Compound & Space group & Functional & Result \\
\hline
Ca2Pd5Sn & I4mm & DFT-r2SCAN & interband ε2 at 0.5 eV 45; interband ε2 at 0.75 eV 65; interband ε2 at 1 eV 45; interband ε2 at 1.25 eV 28; interband ε2 at 1.5 eV 30; interband ε2 at 2 eV 16 \\
AgNb3 & No. 65 & DFT-r2SCAN & interband ε2 at 0.5 eV 85; interband ε2 at 0.75 eV 67; interband ε2 at 1 eV 54; interband ε2 at 1.25 eV 49; interband ε2 at 1.5 eV 38; interband ε2 at 2 eV 27 \\
Pd4LaSrSi4 & No. 123 & DFT-r2SCAN & interband ε2 at 3 eV 7.3; interband ε2 at 5 eV 7.1 \\
Al3RuTi2 & No. 194 & DFT-r2SCAN & interband ε2 at 0.5 eV 47; interband ε2 at 0.75 eV 44; interband ε2 at 1 eV 40; interband ε2 at 1.25 eV 40; interband ε2 at 1.5 eV 36; interband ε2 at 2 eV 20 \\